Calculated properties

At the r2SCAN level, hexagonal Hf$_2$TaN$_3$ (#194) shows a mean ε2 of the transitions between bands from 800 to 2500 nm of 45.2, a mean absorption of a small sphere in water from 700 to 1350 nm of 3.3 μm² per μm³ and a mean absorption of a small sphere in water from 400 to 700 nm of 17.9 μm² per μm³. At the r²SCAN+rVV10 level, YZr2Ni3InBi2 (Imm2) shows a shear modulus of 65 GPa and a Young's modulus of 164 GPa. At the r2SCAN level, NaLi3Cu2Sn2 (R3m) shows a net magnetic moment of 0.00 μB per atom. According to r2SCAN, the (01$\bar{1}$1) face of trigonal YHfONS (#156) has a surface energy of 1.01 J/m². At the r²SCANh level, monoclinic Ag$_2$CuO$_4$ (#14) shows a largest atomic moment of 0.18 μB and a magnetisation of 0.13 T. According to HSEsol, monoclinic gallium orthovanadate (#13) has a formation energy of -2.25 eV per atom. According to r2SCAN, monoclinic CaY$_3$O$_2$N$_2$ (#12) has a bulk modulus of 152 GPa. According to r²SCANh, tetragonal SrCaAuSb (#129) has a net magnetic moment of 0.00 μB per atom. According to r²SCAN+rVV10, the (011) surface of SmHgW2O8 (P-1) has a surface energy of 0.56 J/m². At the the Bethe-Salpeter equation (on r²SCAN's bands) level, monoclinic BNH (#14) shows a binding energy of the lowest singlet exciton by the Bethe-Salpeter equation of 1.105 eV, a height of the lowest singlet exciton above the lowest triplet of 292.5 meV, a best-polarised oscillator strength of the first bright exciton of 15.7 per nm³, a total oscillator strength of the first bright exciton of 5.25 per nm³, a separation of the lowest singlet from the first that isn't dark of 26 meV and a height of the first bright exciton above the lowest singlet of 26 meV. According to HSE06, Sc2Ti3O9 (C2/c) has a computed band gap of 4.29 eV. At the r2SCAN level, tetragonal Nb$_4$SiSb$_2$ (#140) shows a density of 7.95 g/cm³, an energy above competing phases of -22 meV/atom, a cohesive energy of 5.60 eV/atom and a states at Fermi level of 0.60 per eV per atom. According to r2SCAN, hexagonal Ti$_3$Mo$_2$Ge$_3$ (#193) has a rise of the highest Raman-active line for 1% of linear compression of 16.1 cm⁻¹. At the r2SCAN level, Mg2B (P-3m1) shows a formation energy of -0.07 eV per atom. At the r2SCAN level, Ra6TmAc(BO3)6 (R-3, #148) (remark: 4f moments left out) shows a net magnetic moment of 0.00 μB per atom. According to r²SCAN+rVV10, the (010) face of orthorhombic Ga$_2$SbAs (#31) has an ionization potential of 4.70 eV.